Simulation summary

Formula  Space group  System  Functional  Remark  Result
ilmenite NiTiO3  R-3  Bi substituting for Ti, 12.5% Bi  PBEsol+DMFT  not the ground state  maximum dynamically screened moment of a d shell in the paramagnetic state 1.837 μ_B; maximum short-time (τ = 0) d-shell moment 1.884 μ_B
Fe2PtNi  I4/mmm  (100) slab, 5.5-Å-thick slab  DFT (r2SCAN)  -  electron work function 4.7 eV
Mg3La3PdAu2  P31m  Y_La, substituted fraction x = 1/9  r²SCAN+SOC  -  DOS within ~0.4 eV of EF 0.770 states/eV per atom
Ir2PtNiAl4  P4mm  -  MACE-MPA-0 (machine-learned potential)  -  second-order elastic constant C44 104.1 GPa; ν_VRH 0.355; longitudinal acoustic velocity (polycrystalline average) 5.214 km s⁻¹; isotropic aggregate VS 2.473 km s⁻¹; ΘD (elastic) 348.2 K
KTlO  C2/m  (010) surface, 5.4 Å film  PBEsol+D3(BJ)  -  ionization potential 3.0 eV
InGa5Sb6  P2  Sn_Ga (site 2 of 3), substituted fraction x = 1/10  DFT-LDA  doubtful: it includes the strain energy of another functional's geometry  ΔE_sub 0.8 eV
Hf3AuN  Pm-3m  -  r²SCAN+D3(BJ)-ATM  -  DOS within ~0.4 eV of EF 0.508 states/eV per atom
Hg4SSe3  Amm2  -  SCAN+rVV10  -  mean atomic volume 28 Å³/atom
Hf2In5  P4/mbm  (100) slab, 5.1-Å-thick slab  DFT (r2SCAN)  -  DOS within ~0.2 eV of EF 0.658 states/eV per atom
IrNi3  P4/mmm  -  DFT (r2SCAN)  -  DOS within ~0.4 eV of EF 1.196 states/eV per atom; electron spin polarization in an energy window around EF -42.03 %; maximum local spin moment 0.814 μ_B
alpha-YSF  P4/nmm  (100) surface, 9.3 Å film  PET-OMAD-S (machine-learned potential)  -  γ_surf 0.9 J/m²
Cs2IrClBr5  I4mm  neutral Cs vacancy, 36-atom cell, from the pure elements  DFT (PBEsol)  -  defect formation energy 4.5 eV
La2AuGa7  P-4m2  -  HISS  -  DOS within ~0.4 eV of EF 0.204 states/eV per atom
V5Ga3  I-4m2  (100) slab, 3.6-Å-thick slab  hybrid DFT (HSE06)  -  electron work function 4.1 eV
IrB  Pnma  (010) surface, 7.7 Å film  DFT (r2SCAN)  -  DOS within ~0.4 eV of EF 0.260 states/eV per atom
YSc7  Fm-3m  V_Y^{0}, 32-atom simulation cell  DFT (r2SCAN)  -  mean radial displacement of the defect's first coordination shell (positive outward) -0.018 Å; maximum atomic displacement in the host lattice 0.029 Å